DFT results

W(NtBu)2(NMe2)2 adsorbed on bare wurtzite ZnO(10-10), coverage 0.54 per nm², intact by r²SCAN+rVV10 => surface deformation energy 0.83 eV, distortion energy of the adsorbate, E_dist,ads 2.24 eV, interaction energy between the deformed adsorbate and the deformed surface -6.48 eV, nonlocal dispersion contribution to the adsorption energy -1.09 eV
C₂H₄ adsorbed at the hydroxylated (111) facet of bixbyite-structured Y₂O₃ bearing 3.1 bridging OH groups per nm², coverage 0.52 per nm², intact by r²SCAN+rVV10 => surface deformation energy 0.03 eV, distortion energy of the adsorbate, E_dist,ads 0.00 eV, interaction energy between the deformed adsorbate and the deformed surface -0.52 eV, nonlocal dispersion contribution to the adsorption energy -0.20 eV, ΔE_ZPE on adsorption 0.03 eV, highest-frequency harmonic mode of the adsorbate 3212 cm-1
EtSH adsorbed on hydroxylated α-Al2O3(1-102), with 4.1 terminal OH and 4.1 bridging OH per nm², coverage 0.82 per nm², intact by r²SCAN+rVV10 (remark: at best metastable, as a reacted form is lower in r2SCAN+rVV10) => surface deformation energy 0.57 eV, distortion energy of the adsorbate, E_dist,ads 0.21 eV, interaction energy between the deformed adsorbate and the deformed surface -1.97 eV, nonlocal dispersion contribution to the adsorption energy -0.34 eV
Hf(NMe2)4 adsorbed on AlN(0001), with OH on three in four of the top Al atoms and H2O on the rest, coverage 1.00 per nm², intact by r²SCAN+rVV10 (remark: the slab has an unscreened polarization field; the surface is metastable, as it has a lower form; at best metastable, as a reacted form is lower in r2SCAN+rVV10) => surface deformation energy 0.65 eV, distortion energy of the adsorbate, E_dist,ads 1.04 eV, interaction energy between the deformed adsorbate and the deformed surface -2.84 eV, nonlocal dispersion contribution to the adsorption energy -0.90 eV
SiH₃(NiPr₂) at the mono-H-terminated Si(110) surface, one H per topmost Si, coverage 0.80 per nm², intact by r²SCAN+rVV10 => surface deformation energy 0.00 eV, distortion energy of the adsorbate, E_dist,ads 0.01 eV, interaction energy between the deformed adsorbate and the deformed surface -0.44 eV, nonlocal dispersion contribution to the adsorption energy -0.33 eV
Pt(MeCp)Me3 adsorbed on bare GaAs(110), coverage 0.74 per nm², intact by r²SCAN+rVV10 (remark: partly dissociated, with a bond stretched by over 18%) => surface deformation energy 0.52 eV, distortion energy of the adsorbate, E_dist,ads 2.02 eV, interaction energy between the deformed adsorbate and the deformed surface -3.58 eV, nonlocal dispersion contribution to the adsorption energy -0.63 eV
F₂ adsorbed on GaN(0001) with OH on 3/4 of the top Ga atoms and H₂O on the remaining 1/4, coverage 0.95 per nm², intact by r²SCAN+rVV10 (remark: the slab has an unscreened polarization field; the surface is metastable, as it has a lower form; at best metastable, as a reacted form is lower in r2SCAN+rVV10) => surface deformation energy 0.22 eV, distortion energy of the adsorbate, E_dist,ads 0.43 eV, interaction energy between the deformed adsorbate and the deformed surface -0.97 eV, nonlocal dispersion contribution to the adsorption energy -0.10 eV, ΔE_ZPE on adsorption 0.02 eV, highest-frequency harmonic mode of the adsorbate 581 cm-1